Simulation summary

the gas-phase reaction In(OEt) → InH + MeCHO by CCSD(T)//ωB97M-V (remark: not checked against measurements; the saddle lies below the separated products) → single-step barrier height in enthalpy at 298 K 133.2 kJ/mol
gas-phase reaction MoH2Cp2 + B(OH)(OSiH3)2 → MoH(OB(OSiH3)2)Cp2 + H2, second reactant: a molecular model of boron's hydroxyl; surface modeled: silica by r²SCAN-D4//ωB97X-D3(BJ) (remark: not checked against measurements) → enthalpy of activation at 298 K (singlet pathway, from separated reactants) 158.8 kJ/mol
gas-phase reaction Rh(EtCp)(cod) → RhH(cod) + cyclo[C(CHCH3)CHCHCHCH], cod: 1,5-cyclooctadiene by rev-vdW-DF2//PBE0-D3(BJ) (remark: the same calculation in ωB97M-V missed its lab check on main-group barriers; the saddle lies below the separated products) → activation enthalpy of an individual reaction step at 298 K 285.8 kJ/mol
gas-phase reaction W(OiPr)6 + H2O → W(OH)(OiPr)5 + iPrOH by PBE0-D3(BJ) (remark: not checked against measurements; the barrier from the reactants' complex may be much higher) → single-step enthalpy barrier at 298 K from separated reactants 86.0 kJ/mol, Eyring activation entropy of one step at 298 K and 1 bar, with separated reactants as reference -173 J/(mol K)
gas-phase reaction SeHEt → SeH2 + C2H4 by PBE0-D3(BJ) (remark: not checked against measurements) → single-step barrier height in enthalpy at 298 K 248.2 kJ/mol, entropy of activation at 298 K and 1 bar (one step) -6 J/(mol K)
the gas-phase reaction SiCl(CH3)3 → Si(CH2)(CH3)2 + HCl by ωB97M-V//PBE0-D3(BJ) (remark: this method missed its lab check on main-group barriers; the saddle lies below the separated products) → activation enthalpy of an individual reaction step at 298 K 310.2 kJ/mol
the gas-phase reaction IrHCl2 → IrCl + HCl by ωB97M(2)//PBE0-D3(BJ) (remark: not checked against measurements; the saddle lies below the separated products) → single-step barrier height in enthalpy at 298 K 139.8 kJ/mol
gas-phase reaction MoCl4 + SiH4 → MoHCl3 + SiH3Cl by PBE0-D3(BJ) (remark: not checked against measurements; oxidative addition wasn't searched) → single-step enthalpy barrier at 298 K from separated reactants 85.8 kJ/mol, Eyring activation entropy of one step at 298 K and 1 bar, with separated reactants as reference -131 J/(mol K)
gas-phase ligand exchange Ru(CH3)Cp(CO)2 + Si2H6 → RuHCp(CO)2 + CH3SiH2SiH3 by r²SCAN-D4//ωB97X-D3(BJ) (remark: not checked against measurements; part of the path wasn't followed, so the barrier may be higher) → enthalpy of activation at 298 K (singlet pathway, from separated reactants) 169.0 kJ/mol
the gas-phase reaction WO2I2 + NH3 → WO2I(NH2) + HI by CCSD(T)//PBE0-D3(BJ) (remark: not checked against measurements; the barrier from the reactants' complex may be much higher) → single-step enthalpy barrier at 298 K from separated reactants 77.7 kJ/mol
the gas-phase reaction NiHCl → Ni + HCl by ωB97M-V//PBE0-D3(BJ) (remark: not checked against measurements; the program warned about an electronic state) → single-step barrier height in enthalpy at 298 K 179.8 kJ/mol, Δ‡G (one step, 298 K, 1 bar) 180 kJ/mol, Δ‡G (one step, 500 K, 1 bar) 180 kJ/mol, Δ‡G (one step, 700 K, 1 bar) 181 kJ/mol
the gas-phase reaction S(OEt)2 → S(OH)(OEt) + C2H4 by CCSD(T)//ωB97M-V (remark: not checked against measurements) → single-step barrier height in enthalpy at 298 K 241.0 kJ/mol
gas-phase reaction Zn(C2H5)F → ZnHF + C2H4 by r²SCAN+rVV10//PBE0-D3(BJ) (remark: the same calculation in ωB97M-V missed its lab check on main-group barriers) → activation enthalpy of an individual reaction step at 298 K 214.8 kJ/mol
gas-phase reaction TiCp(NMe2)3 + NH3 → TiCp(NH2)(NMe2)2 + HNMe2 by ωB97M(2)//PBE0-D3(BJ) (remark: not checked against measurements; the barrier from the reactants' complex may be much higher) → single-step enthalpy barrier at 298 K from separated reactants 69.3 kJ/mol
gas-phase reaction InCl2(NHiPr) → InHCl2 + HN=CMe2 by r²SCAN-D4//PBE0-D3(BJ) (remark: not checked against measurements) → single-step barrier height in enthalpy at 298 K 119.6 kJ/mol
gas-phase reaction Te(NMe2)2 + NH3 → Te(NH2)(NMe2) + HNMe2 by ωB97M-V//PBE0-D3(BJ) (remark: not checked against measurements; the barrier from the reactants' complex may be much higher) → single-step enthalpy barrier at 298 K from separated reactants 79.5 kJ/mol, single-step activation free energy from separated reactants at 298 K and 1 bar 125 kJ/mol, single-step activation free energy from separated reactants at 500 K and 1 bar 156 kJ/mol, single-step activation free energy from separated reactants at 700 K and 1 bar 186 kJ/mol
gas-phase reaction ZrCl3(NEtMe) → ZrCl3(NHMe) + C2H4 by r²SCAN-D4//PBE0-D3(BJ) (remark: not checked against measurements) → single-step barrier height in enthalpy at 298 K 286.5 kJ/mol
the gas-phase abstraction AlH(CH3)2 + OH → AlH(CH2)(CH3) + H2O by ωB97M-V//ωB97X-D3(BJ) (remark: this method missed its lab check on activation energies; the saddle lies below the separated products) → activation enthalpy ΔH‡ at 298 K for the doublet pathway from isolated reactants -102.5 kJ/mol
the gas-phase reaction SiMe3(OMe) + H2O → SiMe3(OH) + MeOH by ωB97M-V//PBE0-D3(BJ) (remark: not checked against measurements; the barrier from the reactants' complex may be much higher) → single-step enthalpy barrier at 298 K from separated reactants 120.3 kJ/mol, single-step activation free energy from separated reactants at 298 K and 1 bar 168 kJ/mol, single-step activation free energy from separated reactants at 500 K and 1 bar 201 kJ/mol, single-step activation free energy from separated reactants at 700 K and 1 bar 234 kJ/mol
gas-phase ligand exchange between SiCl(CH₃)₃ and BH₃ to form SiHCl(CH₃)₂ and BH₂CH₃ by PBE0-D3(BJ)//ωB97X-D3(BJ) (remark: not checked against measurements) → enthalpy of activation at 298 K (singlet pathway, from separated reactants) 29.5 kJ/mol
gas-phase reaction ZrEt(NMe2)3 → ZrH(NMe2)3 + C2H4 by r²SCAN-D4//PBE0-D3(BJ) (remark: not checked against measurements) → single-step barrier height in enthalpy at 298 K 128.9 kJ/mol
gas-phase reaction W(OiPr)6 → W(OH)(OiPr)5 + propene by PBE0-D3(BJ) (remark: not checked against measurements) → single-step barrier height in enthalpy at 298 K 231.8 kJ/mol, entropy of activation at 298 K and 1 bar (one step) 17 J/(mol K)
gas-phase reaction BiH2(vinyl) → BiH3 + C2H2 by ωB97M-V (remark: not checked against measurements; a lower saddle may have been missed) → single-step barrier height in enthalpy at 298 K 288.7 kJ/mol, Δ‡G (one step, 298 K, 1 bar) 287 kJ/mol, Δ‡G (one step, 500 K, 1 bar) 284 kJ/mol, Δ‡G (one step, 700 K, 1 bar) 281 kJ/mol, entropy of activation at 298 K and 1 bar (one step) 7 J/(mol K)
gas-phase reaction InCl2(OEt) → InHCl2 + MeCHO by PBE0-D3(BJ) (remark: not checked against measurements) → single-step barrier height in enthalpy at 298 K 114.1 kJ/mol, entropy of activation at 298 K and 1 bar (one step) -7 J/(mol K)